First-principles data

Q: What does LDA give for TiHf3C3N in R3m (-0.5% biaxial strain in the (0001) plane)?
A: The D(E) averaged from about 0.2 eV below to about 0.2 eV above EF is 0.195 states/eV per atom.

Task: estimate the PBEsol result for hexagonal ordered Ta0.2Nb0.8N in P-6m2 (+0.5% isotropic strain within the (0001) plane).
Answer: D(E) averaged from about 0.2 eV below to about 0.2 eV above EF 0.109 states/eV per atom, E_strain 1.185 meV per atom and average in-plane stress (tensile positive) 3.826 GPa

Q: What does PBEsol give for tetragonal B2Hf2Ir3Pt3 in P4mm?
A: The D(E) averaged from about 0.2 eV below to about 0.2 eV above EF is 0.392 states/eV per atom.

Q: What does PBEsol give for cubic CoEu3O4 in Pm-3m?
A: The D(E) averaged from about 0.2 eV below to about 0.2 eV above EF is 1.347 states/eV per atom, the near-EF spin polarization is 82.35 % and the largest on-site spin moment is 6.540 μ_B.